First-principles data

We ran r2SCAN+rVV10 on the trigonal SrZn2As2(0001)/trigonal Ge2Sb2Te5(0001) interface and found that its work of separation is 0.49 J/m², its shortest interfacial contact distance is 2.84 Å and its interface dipole is 0.52 eV.
When the triclinic In4Sn3O12(001)/tetragonal CsN3(110) interface is calculated with r2SCAN+rVV10, the work of separation is 0.88 J/m², the shortest interfacial contact distance is 2.22 Å and the interface dipole is 3.44 eV.
We ran r2SCAN+rVV10 on the rhombohedral IrF3(10-14)/cubic Lu2Sn2O7(110) interface and found that its work of separation is 2.15 J/m², its shortest interfacial contact distance is 1.99 Å and its interface dipole is 1.87 eV.
When P6/mmm TiB2(10-11) on I-4 InPS4(100) is calculated with r2SCAN+rVV10 (remark: this method failed a lab check: work of separation), the work of separation is 1.45 J/m².
We ran r2SCAN+rVV10 on the cubic Mo(110)/orthorhombic SrBi2Ta2O9(100) interface (remark: this method failed a lab check: work of separation) and found that its work of separation is 3.35 J/m².
When the cubic NdZn(110)/tetragonal SnO(001) interface is calculated with r2SCAN+rVV10 (remark: this method failed a lab check: work of separation), the work of separation is 0.92 J/m².
When the cubic Ir(111)/trigonal HfS2(0001) interface is calculated with r2SCAN+rVV10 (remark: this method failed a lab check: work of separation), the work of separation is 1.11 J/m².
When the hexagonal CuI(11-20)/orthorhombic CrSBr(001) interface is calculated with r2SCAN+rVV10, the work of separation is 0.16 J/m², the shortest interfacial contact distance is 3.71 Å and the interface dipole is -0.55 eV.
We ran r2SCAN+rVV10 on the cubic NiAl(111)/orthorhombic Y3Ge4(001) interface and found that its work of separation is 2.74 J/m², its shortest interfacial contact distance is 2.30 Å and its contact potential across the interface is 1.44 eV.
When the cubic HoNiSb(100)/orthorhombic RuAs2(101) interface is calculated with r2SCAN+rVV10, the work of separation is 2.41 J/m², the shortest interfacial contact distance is 2.37 Å and the interface dipole is -1.31 eV.
When Pm-3m Sc3InN(110) on I-42d CuGaSe2(110) is calculated with r2SCAN+rVV10 (remark: this method failed a lab check: work of separation), the work of separation is 1.96 J/m².
We ran r2SCAN+rVV10 on the tetragonal Ti5Te4(100)/orthorhombic AlInN2(010) [wurtzite (10-10)] interface (remark: this method failed a lab check: work of separation) and found that its work of separation is 0.88 J/m².
When the rhombohedral MgCO3(10-14)/monoclinic ZnV2O6(10-1) interface is calculated with r2SCAN+rVV10, the work of separation is 0.44 J/m², the shortest interfacial contact distance is 2.24 Å and the interface dipole is 0.10 eV.
When the cubic NdZn(110)/cubic Nb3Ge(110) interface is calculated with r2SCAN+rVV10, the work of separation is 3.02 J/m², the shortest interfacial contact distance is 2.72 Å and the contact potential across the interface is -0.20 eV.
When the tetragonal BaTiO3(100)/tetragonal BaMoO4(001) interface is calculated with r2SCAN+rVV10, the work of separation is 1.07 J/m² and the shortest interfacial contact distance is 2.19 Å.
When the hexagonal YCu5(11-21)/monoclinic Pt5Se4(001) interface is calculated with r2SCAN+rVV10, the work of separation is 2.27 J/m², the shortest interfacial contact distance is 2.38 Å and the contact potential across the interface is -1.41 eV.
We ran r2SCAN+rVV10 on the rhombohedral BaTiO3(11-20)/orthorhombic ScAlO3(100) interface and found that its work of separation is 1.81 J/m², its shortest interfacial contact distance is 1.80 Å and its interface dipole is -0.17 eV.
When Pmc21 InGaN2(100) [wurtzite (11-20)] on Imma SiB3(110) is calculated with r2SCAN+rVV10, the work of separation is 2.85 J/m², the shortest interfacial contact distance is 1.42 Å and the interface dipole is -0.42 eV.
We ran r2SCAN+rVV10 on the tetragonal Ta4N5(001)/monoclinic GdTaO4(11-1) interface (remark: this method failed a lab check: work of separation) and found that its work of separation is 1.61 J/m².
When the trigonal BaMg2P2(0001)/trigonal BaMg2Bi2(0001) interface is calculated with r2SCAN+rVV10, the work of separation is 0.84 J/m², the shortest interfacial contact distance is 2.73 Å and the interface dipole is -0.66 eV.
When the W(110) (Im-3m)/cubic TiW(110) [bcc (110)] interface is calculated with r2SCAN+rVV10, the work of separation is 6.94 J/m², the shortest interfacial contact distance is 2.72 Å and the contact potential across the interface is 0.31 eV.
We ran r2SCAN+rVV10 on the hexagonal NiAs(10-10)/cubic In2O3(110) interface (remark: this method failed a lab check: work of separation) and found that its work of separation is 1.36 J/m².
When Ag(001) in contact with MnP-type PdSi(011) is calculated with r2SCAN+rVV10, the work of separation is 2.19 J/m², the effective work of adhesion min(W_sep, 2γ_metal) is 2.19 J/m², the contact angle θ is 47 ° and the interfacial distance is 1.72 Å.
When P6/mmm NbB2(10-11) on P-4m2 CdZnTe2(100) [zincblende (110)] is calculated with r2SCAN+rVV10 (remark: this method failed a lab check: work of separation), the work of separation is 0.98 J/m².